formula	system	method	remark	result
β-phase Si3N4(0001) covered by 6.0 OH and 6.0 NH per nm²	reaction N-H* + Hf(NMe2)4 → N-Hf(NMe2)3* + HNMe2 (Hf(NMe2)4 = tetrakis(dimethylamido)hafnium) at a full inhibitor layer of bis(dimethylamino)dimethylsilane (bound by SiMe2(NMe2)2 + H* → SiC4H12N* + C2H7N; 2.0 per nm²), supercell area of 1.50 nm²	ωB97M-V//r²SCAN+rVV10	not checked against measurements; a surface atom is drawn up, over an unknown barrier; from a constrained structure, not a true saddle; other bonds change too; the slab has a lower form	ETS − E(separated reactants) 4.33 eV; transition-state energy relative to the adsorbed state 4.97 eV; ΔETS, inhibited minus uninhibited surface, each at its best site 4.73 eV
bare Cu(111)	reaction Ru(tmm)(CO)3 → Ru(tmm)(CO)2* + CO* (Ru(tmm)(CO)3 = tricarbonyl(trimethylenemethane)ruthenium) at a full inhibitor layer of benzenethiol (bound by PhSH → C6H5S* + ½ H2; 5.4 per nm²), 1.48 nm² cell	optB88-vdW//r²SCAN+rVV10	not checked against measurements; a surface atom is drawn up, over an unknown barrier; from a constrained structure, not a true saddle	ETS − E(separated reactants) 2.21 eV; transition-state energy relative to the adsorbed state 2.76 eV; ΔETS, inhibited minus uninhibited surface, each at its best site 2.25 eV
F-doped silicon oxide (SiOF) with 7 at.% F (amorphous Si36F8O68 model)	reaction Si-O + NH3 → Si-NH2 + H-O of one molecule with one Si-O bond, site selected as typical, Si–O distance 1.62 Å, first shell of 4 O for the attacked Si and 2 Si for the leaving O, Si–O–Si = 141°	r²SCAN on r²SCAN+rVV10 geometries	barely checked against measurements; the glass is a bond-switching model; probably about 0.2 eV too low, to judge by coupled cluster on molecules	ΔE‡ (relative to the separated gas molecule and glass) 1.70 eV; activation barrier ΔE‡ referenced to the molecule's most stable precursor state at the bond 1.94 eV
bare W(110)	reaction AlMe3 → C3H8Al* + H* (by C-H scission; AlMe3 = trimethylaluminium) at a full inhibitor layer of acetic acid (bound by AcOH → C2H3O2* + ½ H2; 7.4 per nm²), less one molecule per cell,, 1.48 nm² cell	optB88-vdW//r²SCAN+rVV10	not checked against measurements; the inhibitors move aside, over an unknown barrier	ETS − E(separated reactants) 0.61 eV; transition-state energy relative to the adsorbed state 0.77 eV; ΔETS, inhibited minus uninhibited surface, each at its best site 1.83 eV; reaction energy to the adsorbed products, relative to the separated reactants -0.01 eV
Pt (111), bare	reaction [C6H7N]* + Ru(tmm)(CO)3 → [C6H7N]Ru(tmm)(CO)2* + CO (Ru(tmm)(CO)3 = tricarbonyl(trimethylenemethane)ruthenium) at a full inhibitor layer of aniline (bound by aniline → aniline*; 1.8 per nm²), supercell area of 1.67 nm²	optB88-vdW//r²SCAN+rVV10	not checked against measurements; a spectator ligand has slipped on or left its metal; an unconfirmed saddle	ETS − E(separated reactants) -0.09 eV; transition-state energy relative to the adsorbed state 0.69 eV
amorphous HfO2 with 6.7 OH/nm²	reaction O-H* + Hf(OtBu)4 → O-Hf(OtBu)3* + tBuOH (Hf(OtBu)4 = tetrakis(tert-butoxo)hafnium) at a full inhibitor layer of butylphosphonic acid (bound by BuPO3H2 + OH* → PC4H10O3* + H2O; 3.3 per nm²), supercell area of 1.19 nm²	optB88-vdW//r²SCAN+rVV10	not checked against measurements; from a constrained structure, not a true saddle; one patch of a glass that a learned potential made; other bonds change too	ETS − E(separated reactants) 5.73 eV; ΔETS, inhibited minus uninhibited surface, each at its best site 7.78 eV
amorphous SiO2 with 4.1 OH/nm²	reaction [C2H3O2]* + Hf(OiPr)4 → OiPr* + [C2H3O2]Hf(OiPr)3 (Hf(OiPr)4 = tetraisopropoxohafnium) at a full inhibitor layer of acetic acid (bound by AcOH + OH* → C2H3O2* + H2O; 3.4 per nm²), supercell area of 1.45 nm²	rev-vdW-DF2//r²SCAN+rVV10	not checked against measurements; an unconfirmed saddle; one patch of a glass that a learned potential made; the slab has a lower form	ETS − E(separated reactants) -0.54 eV; transition-state energy relative to the adsorbed state 0.79 eV
TiN (100), bare	reaction MoCl5 → MoCl4* + Cl* at a full inhibitor layer of 1,2,4-triazole (bound by triazole → C2H2N3* + ½ H2; 5.6 per nm²), less one molecule per cell,, supercell area of 1.78 nm²	optB88-vdW//r²SCAN+rVV10	not checked against measurements; from a constrained structure, not a true saddle	ETS − E(separated reactants) -2.62 eV; ΔETS, inhibited minus uninhibited surface, each at its best site 2.45 eV